Calculated properties

[binary-encounter-Bethe (BEB) theory on Hartree-Fock orbitals with an ωB97M-V threshold] gaseous SF5Br, name: bromopentafluorosulfur (remark: not checked against measurements): peak electron-impact total ionization cross section (TICS) = 10.2 Å², electron kinetic energy at the ionisation cross-section peak (E_peak) = 104 eV
[scalar-relativistic r2SCAN] isolated neutral Mg–I atom pair, for the lowest-energy unrestricted determinant found: 2M_S at R = 1.1 Å = 1, 2M_S at R = 1.2 Å = 1, 2M_S at R = 1.3 Å = 1, 2M_S at R = 1.4 Å = 1, 2M_S at R = 1.5 Å = 1, 2M_S at R = 1.6 Å = 1
[rev-vdW-DF2] the reaction BF2* → BF* + F* on Mo(110): stretched F-B bond length in the TS geometry (bond breaking) = 1.86 Å, TS imaginary mode frequency with a frozen slab (absolute value) = 268 cm-1, transition-state net Bader charge of the adsorbate = -0.87 e, ZPE difference between transition state and initial state = -0.05 eV
[HSE06+rVV10 on r2SCAN+rVV10 geometries] Re adatom on a free-standing 1H-WS2 monolayer containing a single top-layer S vacancy (remark: not checked against measurements; from below, a trap on the path costs more to leave): crossing barrier from the upper face to the lower face, with the landed adatom as initial state = 4.46 eV, energy barrier for penetration through the sheet from below, measured from the landing site = 1.66 eV
[DD-PBE0 on HSE06 geometries] aluminum nitride (AlN), C_Al defect, charge +2, spin 1/2, about Cs symmetry, nucleus: Al with 4 N at 1.89 to 1.90 Å, 4.61 Å from the atom with the most spin, mean of 2 alike: ²⁷Al quadrupolar coupling constant = 1.65 MHz, Voronoi spin population of the atom = 0.004 electrons
[rev-vdW-DF2] surface reaction CHCHC(ads) → CHCC(ads) + H(ads) on ScSi(010) with mixed Sc/Si termination (c < a < b): stretched C-H bond length in the TS geometry (bond breaking) = 1.62 Å, TS imaginary mode frequency with a frozen slab (absolute value) = 885 cm-1, transition-state net Bader charge of the adsorbate = -2.41 e, ZPE difference between transition state and initial state = -0.19 eV
[r2SCAN] silicon (Si), diffusion of silicon-site carbon via silicon vacancies, path: the lowest for long-range travel, charge -1 (remark: a rival form or path lies close; this method missed its lab check): migration volume (positive if pressure raises the barrier) = -7.0 Å^3, strain derivative of the migration barrier for biaxial strain in the (001) plane (tensile positive), minimum over orientations = -199 meV/%, strain derivative of the migration barrier for biaxial strain in the (001) plane (tensile positive), maximum over orientations = 273 meV/%, min. dE_m/dε over orientations (uniaxial stress ∥ [110], tensile ε > 0) = -186 meV/%, max. dE_m/dε over orientations (uniaxial stress ∥ [110], tensile ε > 0) = 255 meV/%
[r2SCAN + a Boltzmann size-effect model] antifluorite dirhodium phosphide, single-crystalline, (001) top surface, I ∥ [110], specularity parameter p = 0 at all surfaces (remark: not checked against measurements; its bulk resistivity comes from a calculation that missed its lab check): ρ_film (5 nm, 295 K) = 13.6 μΩ-cm, ρ_film (10 nm, 295 K) = 8.96 μΩ-cm, ρ_film (20 nm, 295 K) = 6.41 μΩ-cm